{"compound": "Ti3N (titanium nitride)", "space_group": "Cmmm, #65", "system": "cell parameters taken from Ti3O", "method": "r2SCAN+D3(BJ)-ATM", "density of states N(E) averaged over approximately E_F ± 0.2 eV [states/eV per atom]": 0.586, "mean Fermi velocity ⟨v_F⟩ [10⁵ m/s]": 3.104, "direction-averaged ω_p [eV]": 3.843, "directionally averaged resistivity–mean free path product [10⁻¹⁶ Ω m²]": 13.16}
{"compound": "ZnCuAgGeTe4", "space_group": "I-4, #82", "system": "-0.75% (001) biaxial strain", "method": "r2SCAN", "density of states N(E) averaged over approximately E_F ± 0.2 eV [states/eV per atom]": 0.065, "strain energy [meV/atom]": 0.592, "direction-averaged in-plane stress σ_ip (positive for tension) [GPa]": -0.441}
{"compound": "CaCo2O6 (calcium cobalt oxide)", "space_group": "P-31m, #162", "system": "cell parameters taken from CaIr2O6", "method": "LDA", "density of states N(E) averaged over approximately E_F ± 0.2 eV [states/eV per atom]": 0.583, "spin polarization near E_F [%]": -90.88, "largest local magnetic moment (spin contribution) [Bohr magnetons]": 1.146}
{"compound": "Cr6PdPtN2 (chromium palladium platinum nitride)", "space_group": "Fm-3m, #225", "system": "+6.75% shear deformation between [001] and [110]", "method": "AM05", "density of states N(E) averaged over approximately E_F ± 0.2 eV [states/eV per atom]": 1.438, "largest local magnetic moment (spin contribution) [Bohr magnetons]": 0.000}
{"compound": "intermetallic ScZn2", "space_group": "P6/mmm, #191", "method": "r2SCAN-L", "density of states N(E) averaged over approximately E_F ± 0.2 eV [states/eV per atom]": 0.680, "mean Fermi velocity ⟨v_F⟩ [10⁵ m/s]": 4.789}
{"compound": "intermetallic CoRh7", "space_group": "Fm-3m, #225", "method": "PBEsol+SOC", "remark": "not the ground state", "density of states N(E) averaged over approximately E_F ± 0.2 eV [states/eV per atom]": 1.380, "largest local magnetic moment (spin contribution) [Bohr magnetons]": 1.904, "max. abs. orbital moment on a single atom [Bohr magnetons]": 0.103}
{"compound": "intermetallic HfPdCuIn", "space_group": "F-43m, #216", "system": "+4.5% (110) biaxial strain", "method": "PBEsol", "density of states N(E) averaged over approximately E_F ± 0.2 eV [states/eV per atom]": 0.418, "mean Fermi velocity ⟨v_F⟩ [10⁵ m/s]": 4.869, "strain energy [meV/atom]": 41.76, "direction-averaged in-plane stress σ_ip (positive for tension) [GPa]": 8.211}
{"compound": "intermetallic FeCu2Ga4", "space_group": "I4/mmm, #139", "system": "cell parameters taken from FeCu2Al4", "method": "PBEsol+SOC", "density of states N(E) averaged over approximately E_F ± 0.2 eV [states/eV per atom]": 0.513, "largest local magnetic moment (spin contribution) [Bohr magnetons]": 0.564, "max. abs. orbital moment on a single atom [Bohr magnetons]": 0.049}
{"compound": "ZrRh2Cu", "space_group": "P4/mmm", "method": "TM", "density of states N(E) averaged over approximately E_F ± 0.2 eV [states/eV per atom]": 0.866, "mean Fermi velocity ⟨v_F⟩ [10⁵ m/s]": 2.946}
{"compound": "ordered Sn0.875Si0.125", "space_group": "R3m, #160", "system": "+1.5% biaxial strain parallel to (11-20), zero out-of-plane strain", "method": "MS-PBEl", "density of states N(E) averaged over approximately E_F ± 0.2 eV [states/eV per atom]": 0.069}
{"compound": "intermetallic Pd3Zn", "space_group": "Pm-3m, #221", "system": "+1.5% (001) biaxial strain", "method": "r2SCAN-L", "density of states N(E) averaged over approximately E_F ± 0.2 eV [states/eV per atom]": 1.057, "mean Fermi velocity ⟨v_F⟩ [10⁵ m/s]": 3.435, "strain energy [meV/atom]": 0.717, "direction-averaged in-plane stress σ_ip (positive for tension) [GPa]": 0.763}
{"compound": "LaIr2B2N", "space_group": "I4/mmm", "system": "+1.6% uniaxial strain along [001]", "method": "r2SCAN+rVV10+SOC", "density of states N(E) averaged over approximately E_F ± 0.2 eV [states/eV per atom]": 0.194, "strain energy [meV/atom]": 2.398, "axial stress under uniaxial loading (tensile positive) [GPa]": 3.770}
{"compound": "β-molybdenum digermanide", "system": "-2.4% strain applied along the [100] axis", "method": "HSE06", "density of states N(E) averaged over approximately E_F ± 0.2 eV [states/eV per atom]": 0.088, "strain energy [meV/atom]": 9.065, "axial stress under uniaxial loading (tensile positive) [GPa]": -8.184}
{"compound": "MoAs2 (molybdenum diarsenide)", "space_group": "C2/m, #12", "method": "r2SCAN", "density of states N(E) averaged over approximately E_F ± 0.2 eV [states/eV per atom]": 0.329, "G_H [GPa]": 94.96, "Hill-averaged Young's modulus [GPa]": 235.2, "ν (Hill average)": 0.239, "longitudinal acoustic velocity (polycrystalline average) [km/s]": 5.877, "polycrystalline transverse sound velocity [km/s]": 3.443}
{"compound": "η-Sn4Au", "space_group": "Ccce, #68", "system": "-0.8% strain applied along the [100] axis", "method": "optB88-vdW", "density of states N(E) averaged over approximately E_F ± 0.2 eV [states/eV per atom]": 0.436}
{"compound": "MoCo3", "space_group": "Pm-3m", "method": "LAK", "density of states N(E) averaged over approximately E_F ± 0.2 eV [states/eV per atom]": 0.917, "mean Fermi velocity ⟨v_F⟩ [10⁵ m/s]": 3.080, "spin polarization near E_F [%]": 0.27, "largest local magnetic moment (spin contribution) [Bohr magnetons]": 2.149}